Crystal; Symmetry; System; Theory; Remark; Result
PdBaP(11-20) surface; P-6m2; 4.2 Å film; optPBE-vdW; doubtful; DOS within ~0.2 eV of EF 1.071 states/eV per atom
ZnCdMgTe3(0 1 0) surface; Cm; 4.5 Å film; HISS+SOC; -; IP 6.24 eV
SnAuLa(11-20) surface; P63mc; 4.8 Å film; HSE06 hybrid DFT; -; calculated Eg (direct) 0.311 eV
CoPtO2 delafossite; -; -; r2SCAN-L; -; DOS within ~0.4 eV of EF 0.220 states/eV per atom
Al2In3Sc3N8; P3m1; neutral interstitial Al, 32-atom cell, from the pure elements; DFT (PBEsol); -; formation energy 3.83 eV
Sr2SiO4(0 0 1) surface; Fddd; 12.9 Å film; PBEsol+D3(BJ); -; IP 5.55 eV
Ti3ZrTe8; -; neutral Zr antisite on the Ti site in a sheet, 36-atom cell, from the pure elements; HSE06 hybrid DFT; doubtful: it includes the strain energy of another functional's geometry; formation energy -0.66 eV
Pt2TiHfSe8; -; Al substitutional on Pt (site 1 of 2) in a sheet, 1 in 4; DFT (PBEsol); -; workfunction 5.51 eV
ZrHf2SeTe5; P3m1; Ta substitutional on Hf (next to 6 Te), 1 in 8; r2SCAN+D3(BJ); -; substitutional energy 1.98 eV
InAuPt6; P4/mmm; Ga substitutional on Pt (next to 4 Au and 8 Pt), 1 in 24; DFT (PBEsol); -; DOS within ~0.4 eV of EF 0.831 states/eV per atom
Ni6PtCo2Fe3; Pm; -; EAM (force field); doubtful: it relaxed to a cell whose proportions differ from the given one's by over 8%; "Voigt–Reuss–Hill shear modulus 60.52 GPa; Young's modulus (Voigt–Reuss–Hill average) 162.4 GPa; maximum zone-centre vibrational frequency of the computational cell 307.5 cm⁻¹; mixing energy relative to FePtNi2 and FeCoNi2 in the Pm structure 1.813 meV atom⁻¹; Hill-averaged Poisson ratio 0.342; vL (polycrystal) 4.955 km s⁻¹"
cubic Laves phase Ni2Ce; -; Pt substitutional on Ni, 1 in 16; DFT (PBEsol); -; DOS within ~0.4 eV of EF 2.195 states/eV per atom